Within r2SCAN+rVV10, WMoS4 in #166 is found to have a ΔHf of -0.95 eV per atom.